At the DFT-PBEsol level, HfTiN in P3m1 shows an electronic DOS in a window of about ±0.4 eV centered on the Fermi energy of 0.775 states/eV per atom. According to HISS, Pb substituting for Ga in Cr2GaC MAX phase in P63/mmc (12.5% Pb) has an electronic DOS in a window of about ±0.4 eV centered on the Fermi energy of 0.211 states/eV per atom, a spin polarisation in the vicinity of the Fermi level of 46.17 % and a highest spin moment of any atom of 3.036 Bohr magnetons. At the DFT (r2SCAN) level, Ni2Au2In intermetallic in No. 15 shows an electronic DOS in a window of about ±0.4 eV centered on the Fermi energy of 0.619 states/eV per atom. At the DFT (r2SCAN) level, the point defect Cd_Au (7-fold site) in Au2SnBi2 intermetallic in No. 2 (1 in 12) shows an electronic DOS in a window of about ±0.4 eV centered on the Fermi energy of 0.433 states/eV per atom. At the HISS level, the point defect Bi_Nb (site 1 of 2) in ordered Hf0.5Zr0.5NbN2 in No. 156 (1 in 8) shows an electronic DOS in a window of about ±0.4 eV centered on the Fermi energy of 0.153 states/eV per atom. According to TM, the neutral point defect Pd_Al (next to 6 Al, 2 Pd and 6 Ru) in Ru3PdAl4 intermetallic in No. 47 (32-atom cell) has an electronic DOS in a window of about ±0.4 eV centered on the Fermi energy of 0.514 states/eV per atom. According to AM05, Ir5Co9 intermetallic in No. 156 (remark: doubtful) has an electronic DOS in a window of about ±0.4 eV centered on the Fermi energy of 1.186 states/eV per atom, a spin polarisation in the vicinity of the Fermi level of -8.64 % and a highest spin moment of any atom of 1.667 Bohr magnetons. According to DFT-PBEsol, TiCr2 intermetallic in No. 227 has an electronic DOS in a window of about ±0.4 eV centered on the Fermi energy of 0.653 states/eV per atom. At the DFT-PBEsol level, the point defect Cd_Au in Sc4Ir2Au intermetallic in No. 166 (1 in 4) shows an electronic DOS in a window of about ±0.4 eV centered on the Fermi energy of 0.610 states/eV per atom. According to DFT (r2SCAN), the point defect In_Ge (4-fold site) in Sr2MgAu4Ge3 (strontium magnesium gold germanide) in No. 21 (1 in 9) has an electronic DOS in a window of about ±0.4 eV centered on the Fermi energy of 0.414 states/eV per atom. According to DFT (r2SCAN), BaFe2Al9 in P6/mmm has an electronic DOS in a window of about ±0.4 eV centered on the Fermi energy of 0.564 states/eV per atom. At the DFT (LDA) level, V3CoGaSe8 (vanadium cobalt gallium selenide) in No. 160 (remark: doubtful: the average over energy may be far from the value at the Fermi level itself, and can even change the other way) shows an electronic DOS in a window of about ±0.4 eV centered on the Fermi energy of 0.619 states/eV per atom and a spin polarisation in the vicinity of the Fermi level of -12.86 %.